formula & symmetry & theory & result \\
\hline
rhombohedral Au$_6$Zn & R-3m, rhombohedral & r2SCAN & plasma frequency 8.67 eV; √⟨v_F²⟩ 13.4 ×10⁵ m/s; product of resistivity and mean free path 8.91 ×10⁻¹⁶ Ω m²; lowest Drude plasma frequency 8.34 eV; maximum plasma energy ħω_p 8.83 eV; ρλ product along the best axis 8.61 ×10⁻¹⁶ Ω m² \\
orthorhombic Ba$_3$Ag & Immm, orthorhombic & r2SCAN & plasma frequency 2.29 eV; √⟨v_F²⟩ 3.44 ×10⁵ m/s; product of resistivity and mean free path 34.5 ×10⁻¹⁶ Ω m²; lowest Drude plasma frequency 1.63 eV; maximum plasma energy ħω_p 2.60 eV; ρλ product along the best axis 27.2 ×10⁻¹⁶ Ω m² \\
orthorhombic Ba$_3$Ga$_2$Si$_3$ & Cmcm, orthorhombic & r2SCAN & plasma frequency 1.93 eV; √⟨v_F²⟩ 3.79 ×10⁵ m/s; product of resistivity and mean free path 54.4 ×10⁻¹⁶ Ω m²; lowest Drude plasma frequency 1.08 eV; maximum plasma energy ħω_p 2.82 eV; ρλ product along the best axis 27.4 ×10⁻¹⁶ Ω m² \\
monoclinic Ca$_2$Mn$_2$Ge$_2$N & C2/m, monoclinic & r2SCAN & plasma frequency 2.20 eV; √⟨v_F²⟩ 3.70 ×10⁵ m/s; product of resistivity and mean free path 39.6 ×10⁻¹⁶ Ω m²; lowest Drude plasma frequency 1.34 eV; maximum plasma energy ħω_p 3.29 eV; ρλ product along the best axis 19.9 ×10⁻¹⁶ Ω m² \\
monoclinic SrSnBi & Cm, monoclinic & r2SCAN+rVV10 & plasma frequency 2.30 eV; √⟨v_F²⟩ 5.39 ×10⁵ m/s; product of resistivity and mean free path 55.5 ×10⁻¹⁶ Ω m²; lowest Drude plasma frequency 1.22 eV; maximum plasma energy ħω_p 3.22 eV; ρλ product along the best axis 31.9 ×10⁻¹⁶ Ω m² \\
hexagonal SrPdCu & P-6m2, hexagonal & r2SCAN & plasma frequency 5.03 eV; √⟨v_F²⟩ 8.20 ×10⁵ m/s; product of resistivity and mean free path 16.0 ×10⁻¹⁶ Ω m²; lowest Drude plasma frequency 3.66 eV; maximum plasma energy ħω_p 5.60 eV; ρλ product along the best axis 12.6 ×10⁻¹⁶ Ω m² \\
fluorite-type CuAl$_2$ & - & r2SCAN & plasma frequency 8.20 eV; √⟨v_F²⟩ 12.2 ×10⁵ m/s; product of resistivity and mean free path 9.17 ×10⁻¹⁶ Ω m² \\
monoclinic Ti$_3$Ta$_4$Nb$_4$ & C2/m, monoclinic & r2SCAN & plasma frequency 4.59 eV; √⟨v_F²⟩ 3.08 ×10⁵ m/s; product of resistivity and mean free path 7.92 ×10⁻¹⁶ Ω m²; lowest Drude plasma frequency 4.04 eV; maximum plasma energy ħω_p 5.26 eV; ρλ product along the best axis 6.24 ×10⁻¹⁶ Ω m² \\
orthorhombic Pt$_2$MnIn & Pmmn, orthorhombic & r2SCAN & plasma frequency 4.73 eV; √⟨v_F²⟩ 7.52 ×10⁵ m/s; product of resistivity and mean free path 17.2 ×10⁻¹⁶ Ω m²; lowest Drude plasma frequency 3.08 eV; maximum plasma energy ħω_p 5.45 eV; ρλ product along the best axis 13.3 ×10⁻¹⁶ Ω m² \\
hexagonal Sc$_3$Ir$_2$Zn$_3$ & P-62m, hexagonal & r2SCAN & plasma frequency 4.28 eV; √⟨v_F²⟩ 4.06 ×10⁵ m/s; product of resistivity and mean free path 11.9 ×10⁻¹⁶ Ω m²; lowest Drude plasma frequency 3.91 eV; maximum plasma energy ħω_p 4.46 eV; ρλ product along the best axis 11.4 ×10⁻¹⁶ Ω m² \\
tetragonal CoPdAu & P4/nmm, tetragonal & r2SCAN & plasma frequency 5.75 eV; √⟨v_F²⟩ 5.06 ×10⁵ m/s; product of resistivity and mean free path 10.4 ×10⁻¹⁶ Ω m²; lowest Drude plasma frequency 5.60 eV; maximum plasma energy ħω_p 5.83 eV; ρλ product along the best axis 9.41 ×10⁻¹⁶ Ω m² \\
orthorhombic LaFeGa$_4$ & Pmma, orthorhombic & r2SCAN & plasma frequency 1.99 eV; √⟨v_F²⟩ 2.72 ×10⁵ m/s; product of resistivity and mean free path 38.1 ×10⁻¹⁶ Ω m²; lowest Drude plasma frequency 1.64 eV; maximum plasma energy ħω_p 2.27 eV; ρλ product along the best axis 27.6 ×10⁻¹⁶ Ω m² \\
orthorhombic ZrTi$_2$Al$_3$ & Cmmm, orthorhombic & r2SCAN & plasma frequency 3.72 eV; √⟨v_F²⟩ 4.41 ×10⁵ m/s; product of resistivity and mean free path 16.5 ×10⁻¹⁶ Ω m²; lowest Drude plasma frequency 2.97 eV; maximum plasma energy ħω_p 4.15 eV; ρλ product along the best axis 13.3 ×10⁻¹⁶ Ω m² \\
trigonal Ac$_3$NiGa$_2$O$_9$ & P-3m1, trigonal & r2SCAN+U & plasma frequency 1.34 eV; √⟨v_F²⟩ 3.36 ×10⁵ m/s; product of resistivity and mean free path 93.7 ×10⁻¹⁶ Ω m²; lowest Drude plasma frequency 0.83 eV; maximum plasma energy ħω_p 1.54 eV; ρλ product along the best axis 72.1 ×10⁻¹⁶ Ω m² \\
tetragonal Ta$_2$Nb$_5$Sn & I4/mmm, tetragonal & r2SCAN & plasma frequency 4.10 eV; √⟨v_F²⟩ 3.32 ×10⁵ m/s; product of resistivity and mean free path 10.3 ×10⁻¹⁶ Ω m²; lowest Drude plasma frequency 3.53 eV; maximum plasma energy ħω_p 4.36 eV; ρλ product along the best axis 9.37 ×10⁻¹⁶ Ω m² \\
TiVWIr & F-43m & r2SCAN & plasma frequency 2.82 eV; √⟨v_F²⟩ 4.72 ×10⁵ m/s; product of resistivity and mean free path 30.8 ×10⁻¹⁶ Ω m² \\
tetragonal Co$_2$AgZn$_9$ & P4/mmm, tetragonal & r2SCAN & plasma frequency 2.77 eV; √⟨v_F²⟩ 3.82 ×10⁵ m/s; product of resistivity and mean free path 28.2 ×10⁻¹⁶ Ω m²; lowest Drude plasma frequency 2.20 eV; maximum plasma energy ħω_p 3.02 eV; ρλ product along the best axis 24.7 ×10⁻¹⁶ Ω m² \\
tetragonal CaLa$_2$Pd$_9$ & P4/mmm, tetragonal & r2SCAN & plasma frequency 3.91 eV; √⟨v_F²⟩ 5.76 ×10⁵ m/s; product of resistivity and mean free path 19.5 ×10⁻¹⁶ Ω m²; lowest Drude plasma frequency 3.73 eV; maximum plasma energy ħω_p 4.00 eV; ρλ product along the best axis 18.5 ×10⁻¹⁶ Ω m² \\
tetragonal Y$_2$Sc$_2$BiSb & I4mm, tetragonal & r2SCAN+rVV10 & plasma frequency 2.72 eV; √⟨v_F²⟩ 3.07 ×10⁵ m/s; product of resistivity and mean free path 21.8 ×10⁻¹⁶ Ω m²; lowest Drude plasma frequency 2.06 eV; maximum plasma energy ħω_p 2.99 eV; ρλ product along the best axis 17.7 ×10⁻¹⁶ Ω m² \\
orthorhombic NaIrIn$_3$ & Cmmm, orthorhombic & r2SCAN & plasma frequency 3.92 eV; √⟨v_F²⟩ 6.01 ×10⁵ m/s; product of resistivity and mean free path 20.3 ×10⁻¹⁶ Ω m²; lowest Drude plasma frequency 3.16 eV; maximum plasma energy ħω_p 4.61 eV; ρλ product along the best axis 15.3 ×10⁻¹⁶ Ω m² \\
tetragonal NiPdPtAu & P4mm, tetragonal & r2SCAN & plasma frequency 6.21 eV; √⟨v_F²⟩ 5.75 ×10⁵ m/s; product of resistivity and mean free path 9.13 ×10⁻¹⁶ Ω m²; lowest Drude plasma frequency 5.65 eV; maximum plasma energy ħω_p 6.47 eV; ρλ product along the best axis 8.17 ×10⁻¹⁶ Ω m² \\
orthorhombic Sr$_2$CuAu$_2$ & Immm, orthorhombic & r2SCAN & plasma frequency 4.61 eV; √⟨v_F²⟩ 6.75 ×10⁵ m/s; product of resistivity and mean free path 16.6 ×10⁻¹⁶ Ω m²; lowest Drude plasma frequency 3.60 eV; maximum plasma energy ħω_p 5.41 eV; ρλ product along the best axis 12.2 ×10⁻¹⁶ Ω m² \\
Pd5Pt2Ga3 & C2/m & r2SCAN & plasma frequency 3.73 eV; √⟨v_F²⟩ 5.33 ×10⁵ m/s; product of resistivity and mean free path 20.3 ×10⁻¹⁶ Ω m²; lowest Drude plasma frequency 2.74 eV; maximum plasma energy ħω_p 4.57 eV; ρλ product along the best axis 14.7 ×10⁻¹⁶ Ω m² \\
orthorhombic AgNiSnS$_4$ & Imma, orthorhombic & r2SCAN & plasma frequency 1.45 eV; √⟨v_F²⟩ 2.46 ×10⁵ m/s; product of resistivity and mean free path 63.4 ×10⁻¹⁶ Ω m²; lowest Drude plasma frequency 1.25 eV; maximum plasma energy ħω_p 1.61 eV; ρλ product along the best axis 56.2 ×10⁻¹⁶ Ω m² \\